Calculated properties

| formula | symmetry | case | method | result |
|---|---|---|---|---|
| ordered W0.5Mo0.5Ge | - | (11-20)-cut slab, thickness ~10 Å, C replacing the outermost Ge atoms | GGA-PBEsol | mean distance to the nearest neighbour 2.359 Å; height between the outermost atoms 7.271 Å; distance from a replaced site to the nearest atom of the rest of the film 2.107 Å |
| SnFe3 | #194 | (10-10) facet, thickness t = 4.6 Å | GGA-PBEsol | mean distance to the nearest neighbour 2.402 Å; distance between the film's outermost nuclei 3.344 Å; shortest distance between two atoms 2.306 Å |
| GaInSTe | #164 | ultrathin sheet, 2-layer stack | HSE06+D3 | mean distance to the nearest neighbour 2.571 Å; height between the outermost atoms 13.44 Å; mean spacing of the layers 8.024 Å |
| InHgCsCl6 | #149 | (11-20) facet, thickness t = 13.5 Å | HSE | mean distance to the nearest neighbour 2.558 Å; distance between the film's outermost nuclei 13.59 Å; shortest distance between two atoms 2.333 Å |
| ZrAuAl2 | - | (001) film, about 13 Å thick (on the ordered crystal's own axes), with In for the outermost Al | GGA-PBEsol | mean distance to the nearest neighbour 2.687 Å; height between the outermost atoms 13.12 Å; distance from a replaced site to the nearest atom of the rest of the film 2.835 Å |
| In2MgSr3 | - | (110)-cut slab, thickness ~9 Å, Cd replacing the outermost In atoms | GGA-PBEsol | mean distance to the nearest neighbour 3.402 Å; height between the outermost atoms 5.732 Å; distance from a replaced site to the nearest atom of the rest of the film 3.321 Å |
| Zr2MoB6 | P6/mmm | (10-10) surface, 9.3 Å film | r²SCAN | mean distance to the nearest neighbour 1.982 Å; distance between the film's outermost nuclei 7.876 Å; shortest distance between two atoms 1.665 Å |
| Sn2AgLa8 | #12 | (100) facet, thickness t = 9.4 Å | r²SCAN | mean distance to the nearest neighbour 3.208 Å; distance between the film's outermost nuclei 7.354 Å; shortest distance between two atoms 3.146 Å |
| ordered In0.2Ga0.8As | #119 | (100) facet, thickness t = 6.1 Å | HSE | mean distance to the nearest neighbour 2.477 Å; distance between the film's outermost nuclei 4.705 Å; shortest distance between two atoms 2.446 Å |
| BiSO3F | #11 | (010) facet, thickness t = 7.1 Å | GGA-PBEsol | mean distance to the nearest neighbour 1.775 Å; distance between the film's outermost nuclei 5.560 Å; shortest distance between two atoms 1.509 Å |
| Ti6C5 | - | (110) film, about 9 Å thick, with Hf for the outermost Ti | GGA-PBEsol | mean distance to the nearest neighbour 2.055 Å; height between the outermost atoms 8.011 Å; distance from a replaced site to the nearest atom of the rest of the film 2.062 Å |
| Mo2V6Nb | #12 | (001) facet, thickness t = 8.7 Å | r²SCAN | mean distance to the nearest neighbour 2.522 Å; distance between the film's outermost nuclei 7.402 Å; shortest distance between two atoms 2.473 Å |
| AuGaBrI3 | P1 | sheet, 2 layers | rev-vdW-DF2 | mean distance to the nearest neighbour 2.523 Å; height between the outermost atoms 9.307 Å; mean spacing of the layers 5.416 Å |
| PdSrSb | #109 | (100) facet, thickness t = 4.5 Å | r²SCAN | mean distance to the nearest neighbour 2.766 Å; distance between the film's outermost nuclei 3.068 Å; shortest distance between two atoms 2.589 Å |
| Pb3Th | - | (111)-cut slab, thickness ~11 Å, In replacing the outermost Pb atoms | GGA-PBEsol | mean distance to the nearest neighbour 3.259 Å; height between the outermost atoms 8.426 Å; distance from a replaced site to the nearest atom of the rest of the film 3.413 Å |
| CrPtNi3 | C2/m | (100) surface, 12.7 Å film | r²SCAN | mean distance to the nearest neighbour 2.407 Å; distance between the film's outermost nuclei 11.18 Å; shortest distance between two atoms 2.280 Å |
| M-type TaGdO4 | #15 | (010) facet, thickness t = 5.5 Å | GGA-PBEsol | mean distance to the nearest neighbour 1.914 Å; distance between the film's outermost nuclei 4.666 Å; shortest distance between two atoms 1.845 Å |
| BiSb2GaSe6 | #8 | ultrathin sheet, 2-layer stack | rVV10 | mean distance to the nearest neighbour 2.682 Å; height between the outermost atoms 17.18 Å; mean spacing of the layers 9.850 Å |
| ordered Hf1.5Zr0.5Rh | #123 | (110) facet, thickness t = 6.9 Å | r²SCAN | mean distance to the nearest neighbour 2.757 Å; distance between the film's outermost nuclei 4.801 Å; shortest distance between two atoms 2.650 Å |
| Co6BSn2 | #225 | (111) facet, thickness t = 8.6 Å | r²SCAN | mean distance to the nearest neighbour 2.102 Å; distance between the film's outermost nuclei 6.994 Å; shortest distance between two atoms 1.942 Å |
| FeNi3 | #194 | (0001) facet, thickness t = 6.0 Å | r²SCAN | mean distance to the nearest neighbour 2.447 Å; distance between the film's outermost nuclei 3.979 Å; shortest distance between two atoms 2.444 Å |
| IrGe | #62 | (110) facet, thickness t = 4.5 Å | GGA-PBEsol | mean distance to the nearest neighbour 2.424 Å; distance between the film's outermost nuclei 3.386 Å; shortest distance between two atoms 2.376 Å |
| TiNb2Ru3 | P4/mmm | (110) surface, 8.6 Å film | r²SCAN | mean distance to the nearest neighbour 2.625 Å; distance between the film's outermost nuclei 6.827 Å; shortest distance between two atoms 2.526 Å |
| CuAg4 | - | (001)-cut slab, ~11 Å thick ({103} of the parent tetragonal lattice), outermost Ag replaced by Au | GGA-PBEsol | mean distance to the nearest neighbour 2.664 Å; height between the outermost atoms 10.02 Å; distance from a replaced site to the nearest atom of the rest of the film 2.793 Å |
| WC-type HfS | - | (11-20) facet, thickness t = 8.4 Å | r²SCAN | mean distance to the nearest neighbour 2.557 Å; distance between the film's outermost nuclei 7.068 Å; shortest distance between two atoms 2.521 Å |
| Cd5HgO6 | C2/m | (010) surface, 5.0 Å film | r²SCAN | mean distance to the nearest neighbour 2.289 Å; distance between the film's outermost nuclei 3.173 Å; shortest distance between two atoms 2.277 Å |
| PtSbSe | #31 | (010) facet, thickness t = 20.7 Å | r²SCAN | mean distance to the nearest neighbour 2.574 Å; distance between the film's outermost nuclei 20.23 Å; shortest distance between two atoms 2.419 Å |
| Pb2CdSeTe2 | P3m1 | (11-20) surface, 4.4 Å film | HSE | mean distance to the nearest neighbour 2.834 Å; distance between the film's outermost nuclei 2.639 Å; shortest distance between two atoms 2.687 Å |
| CuLa3 | #44 | (100) facet, thickness t = 5.4 Å | r²SCAN | mean distance to the nearest neighbour 2.945 Å; distance between the film's outermost nuclei 3.695 Å; shortest distance between two atoms 2.717 Å |
| Cu2Zn3 | Fdd2 | (010) surface, 9.2 Å film | r²SCAN | mean distance to the nearest neighbour 2.486 Å; distance between the film's outermost nuclei 8.472 Å; shortest distance between two atoms 2.449 Å |
| AuBa2O2I | #166 | (11-20) facet, thickness t = 10.8 Å | HSE | mean distance to the nearest neighbour 2.406 Å; distance between the film's outermost nuclei 9.599 Å; shortest distance between two atoms 1.987 Å |
| Mo2Ta5 | - | (0001)-cut slab, ~13 Å slab cut parallel to {111} of the cubic parent structure, with Nb occupying the outermost Ta sites | GGA-PBEsol | mean distance to the nearest neighbour 2.666 Å; height between the outermost atoms 11.59 Å; distance from a replaced site to the nearest atom of the rest of the film 2.584 Å |